{"formula": "CaCd2NpO6", "sg": "R3", "xc": "r2SCAN meta-GGA", "magnetisation μ0M [T]": 0.082}
{"formula": "BeKP", "sg": "C2/m", "xc": "r2SCAN meta-GGA", "mh* (∥ b) [m0]": 0.18, "hole effective mass at 2° from the c axis [m0]": 24, "effective hole mass along a direction tilted 2° from the normal to the b–c plane [m0]": 45}
{"formula": "Cl8Cu3Os", "sg": "C222", "xc": "r2SCAN meta-GGA", "Cu-site μ_spin magnitude (incl. SOC) [μB]": 0.36, "Os-site μ_spin magnitude (incl. SOC) [μB]": 0.78, "total spin moment M_spin with spin–orbit coupling (SOC) [μB per formula unit]": 2.87}
{"formula": "C16H6S6", "sg": "P21/c", "xc": "r2SCAN+rVV10", "theoretical min. direct gap [eV]": 2.63}
{"formula": "Li4ZnF7", "sg": "Cm", "xc": "r2SCAN meta-GGA", "ΔEf [eV/atom]": -2.69}
{"formula": "Bi5SeSr8", "sg": "I-4", "xc": "r2SCAN+rVV10", "average Bader charge of Sr [e]": 1.37, "average Bader charge of Bi [e]": -1.88, "average Bader charge of Se [e]": -1.57}
{"formula": "CeRuS3", "sg": "Pnma", "xc": "r2SCAN meta-GGA", "me* along a [m0]": 24, "c-axis electron effective mass [m0]": 26, "me* along b [m0]": 30}
{"formula": "Cs2K4Mg2O5", "sg": "C2/m", "xc": "r2SCAN with spin–orbit coupling", "spin-orbit-induced spin splitting in the valence band [meV]": 0.00, "k-linear spin-splitting coefficient of the valence band [eV Å]": 0.00, "energy separation of the spin-split conduction bands [meV]": 0.00, "spin-splitting strength α in the conduction band [eV Å]": 0.00}
{"formula": "RhRuTaZn", "sg": "F-43m", "xc": "r2SCAN meta-GGA", "Zn 3d orbital occupancy per atom": 9.9, "centre of gravity of the occupied Zn 3d states with respect to the Fermi energy [eV]": -7.48}
{"formula": "CoGa4Sc5", "sg": "P4/mmm", "xc": "r2SCAN meta-GGA", "Sc–Co nearest-neighbor distance [Å]": 2.75, "Sc–Ga nearest-neighbor distance [Å]": 2.87}
{"formula": "BrS2SbSn", "sg": "P21/m", "xc": "r2SCAN+rVV10", "principal EFG component Vzz at the Sn site [×10²¹ V/m²]": -18.7, "asymmetry parameter of the electric field gradient at Sn": 0.56, "principal EFG component Vzz at the Sb site [×10²¹ V/m²]": -15.3, "asymmetry parameter of the electric field gradient at Sb": 0.29, "Sb quadrupolar coupling constant CQ (absolute value) [MHz]": 201, "max. NQR freq. (Sb) [MHz]": 59.2}
{"formula": "Al2Ba2Pd", "sg": "R-3m", "xc": "r2SCAN meta-GGA", "average Bader volume of Ba [Å3]": 47.3, "average Bader volume of Pd [Å3]": 35.5, "average Bader volume of Al [Å3]": 18.2}